Computed values

Formula; Symmetry; Case; Theory; Remark; Result
orthorhombic Nb₂PS₁₀(001) surface; No. 18; S termination above 2 S; r²SCAN+rVV10; -; out-of-plane displacement of outer sulfur atoms (positive away from the slab centre) 0.01 Å
GaAl3N4; Cm; neutral N vacancy, site 2a at 0.44 0 0.76, N-rich; DFT-r2SCAN; -; "formation energy of the unrelaxed defect 5.48 eV; change in total magnetization 1 Bohr magnetons"
half-Heusler ScNiBi(110) surface; -; ScNiBi termination above ScNiBi; DFT-r2SCAN; -; surface energy per unit area 1.3 J m⁻²
trigonal V₃TeCl₇; No. 156; -; r²SCAN+U+rVV10; -; "vacuum level difference between the two sides of the monolayer 0.06 eV; overall nucleus-to-nucleus thickness of the 2D sheet 3.23 Å; interlayer spacing in the crystal 6.11 Å; shortest distance between atoms in adjacent layers 3.60 Å"
monoclinic Be₂Ge₂AsP₃; No. 5; Al_Be, in the growth that favours it most; r²SCAN with HSE06 band edges; -; energy of defect formation with the Fermi level at the gap centre 0.56 eV
monoclinic Pb₂NbO₂(SeO₃)₂Cl; No. 4; Bi_Pb, site 2a at 0.31 0.45 0.52, in the growth that favours it most; r²SCAN with HSE06 band edges; further charges may be stable; energy of defect formation with the Fermi level at the gap centre 0.03 eV
Cs2SiAs2; Ibam; (010) surface, ending in Cs over As; r²SCAN+rVV10; -; isotropic surface stress f (tensile positive) 0.2 N/m
BiGe4Te5; Immm; (013) surface, ending in half a plane of Te over Ge; r²SCAN+rVV10; -; out-of-plane displacement of outer tellurium atoms (positive away from the slab centre) 0.00 Å
orthorhombic Rb₂PuCl₅(010) surface; No. 62; Rb termination above Cl; r²SCAN+rVV10; -; surface energy per unit area 0.3 J m⁻²
tetragonal ErFe₄Al₈(101) surface; No. 139; Al termination above Fe₂Al₂; DFT-r2SCAN; -; work function Φ 4.3 eV
BN; F-43m; O on N's site; DFT-HSE06; shallow levels aren't counted; "highest stable charge state 1 e; lowest stable q -1 e"
GaN; -; F_N-Ge_Ga associate; DFT-r2SCAN; -; "lowest obtained energy ΔE_min at 3.23 Å defect spacing and charge +3, measured from the closest-pair configuration -0.65 eV; lowest obtained energy ΔE_min at 3.73 Å defect spacing and charge +3, measured from the closest-pair configuration -0.77 eV; lowest obtained energy ΔE_min at 3.74 Å defect spacing and charge +3, measured from the closest-pair configuration -0.77 eV; lowest obtained energy ΔE_min at 4.54 Å defect spacing and charge +3, measured from the closest-pair configuration -0.87 eV"
Ba3As14; P21/c; Se on As's site, site 4e at 0.39 0.56 0.82; r²SCAN+rVV10 with HSE06 band edges; -; "(0/+1) donor level above the valence band 1.00 eV; (0/+1) donor level below the conduction band 0.76 eV; (-1/0) acceptor level above the valence band 1.32 eV; (-1/0) acceptor level below the conduction band 0.43 eV"
cubic Mg₆TiO₈; No. 225; Hᵢ; r²SCAN with HSE06 band edges; -; "unpaired-electron count n_unp at a net charge of +1 0.00; unpaired-electron count n_unp at a net charge of 0 1"
ScCuSi; P-62m; neutral Sc vacancy, Sc-rich; DFT-r2SCAN; -; "formation energy of the unrelaxed defect 3.86 eV; change in total magnetization 0.0 Bohr magnetons"
Ba2CuO3; Immm; Ba migration by the vacancy mechanism, charge: 2, path: the easiest that leads in all three directions; r²SCAN on a learned potential's paths; -; activation energy for migration in all three dimensions 1.96 eV
NiPt8; I4/mmm; (301) surface, ending in NiPt8 over NiPt8; DFT-r2SCAN; -; work function Φ 5.5 eV
chalcopyrite Ga₀.₅Al₀.₅N; -; V_N; r²SCAN with HSE06 band edges; -; PL band width W(300 K) for hole capture by the 0 state 0.54 eV
ζ-Nb₂O₅; -; V_O, site 8f at 0.11 0.45 0.97; DFT-HSE06; further charges may be stable; "no-phonon line energy for hole trapping by the defect in charge state +1 3.46 eV; relaxation energy for hole capture in charge state +1 0.99 eV; avg. phonon energy (h⁺ capture at q = +1) 81 meV; lower limit on the Huang–Rhys factor for hole capture by a center of charge +1 12.3; crossing-point barrier for nonradiative multiphonon hole capture by the center in charge state +1 1.54 eV; peak emission energy Eem for hole capture at charge +1 (if radiative) 2.47 eV"
SiC; -; W migration by the interstitial mechanism, 4H, charge 0; CCSD(T) embedded in RPA+; this method missed its lab check; diffusion barrier in the (0 0 1) plane 3.44 eV
cubic Sr₂MgWO₆(100) surface; No. 225; a half layer of Sr₂O₂ termination above MgWO₄, from the bulk band edges; DFT-r2SCAN; -; ionization energy 4.1 eV
Y2Sc3Rh2; C2/m; (010) surface, ending in Y2Sc3Rh2 over Y2Sc3Rh2; DFT-r2SCAN; -; "out-of-plane displacement of outer yttrium atoms (positive away from the slab centre) 0.10 Å; out-of-plane displacement of outer rhodium atoms (positive away from the slab centre) -0.39 Å"
orthorhombic EuCuIn₄(001) surface; No. 63; a half layer of EuCuIn termination above In; DFT-r2SCAN; -; "out-of-plane displacement of outer europium atoms (positive away from the slab centre) -0.31 Å; out-of-plane displacement of outer copper atoms (positive away from the slab centre) -0.43 Å; out-of-plane displacement of outer indium atoms (positive away from the slab centre) 0.02 Å"
hexagonal ordered W₀.₅Mo₀.₅Se₂; No. 187; Ni_W, in the growth that favours it most; r²SCAN+rVV10 with HSE06 band edges; further charges may be stable; energy of defect formation with the Fermi level at the gap centre 2.41 eV
rhombohedral SrZr₄(PO₄)₆; No. 148; Zr_Sr; DD-RSH-CAM; -; "(+1/+2) double donor level above the valence band 4.61 eV; (+1/+2) double donor level below the conduction band 4.43 eV; (0/+1) donor level above the valence band 5.87 eV; (0/+1) donor level below the conduction band 3.17 eV; (-1/0) acceptor level above the valence band 7.87 eV; (-1/0) acceptor level below the conduction band 1.17 eV"
cubic ordered Cd₀.₇₅Zn₀.₂₅S; No. 215; Li_Zn; r²SCAN with HSE06 band edges; -; "(0/+1) donor level above the valence band 0.21 eV; (0/+1) donor level below the conduction band 2.12 eV; (-1/0) acceptor level above the valence band 0.24 eV; (-1/0) acceptor level below the conduction band 2.09 eV"
tetragonal MgTiZn₂(111) surface; No. 123; MgTiZn₂ termination above MgTiZn₂; DFT-r2SCAN; -; magnetic moment within the atomic spheres of the uppermost Ti atoms 1.06 Bohr magnetons
m-HfO₂; -; C_O-Lu_Hf associate; DFT-r2SCAN; "the host may rearrange around C_O–Lu_Hf(+5); C_O–Lu_Hf(+5) may not be converged"; metastable (+4/+5) transition level above the valence band 2.03 eV
Y3Cu2; Cmmm; (010) surface, ending in Y over Y and Cu and, on the other side, ending in Y over Cu; DFT-r2SCAN; -; "γ_avg 0.98 J m⁻²; tensile surface stress averaged over both faces and all in-plane directions 1.4 N/m"
rhombohedral CrTa₃(PO₄)₆; No. 146; -; r²SCAN+U; -; "theoretical minimum vertical gap between the valence and conduction bands 3.44 eV; theoretical energy gap including spin-orbit interaction 3.37 eV"
InP0.622As0.378; F-43m; random alloy; r²SCAN+rVV10; -; volume 26 Å³ per atom
tetragonal TiPd₂(101) surface; No. 139; Pd termination above Ti; DFT-r2SCAN; -; surface energy per unit area 2.0 J m⁻²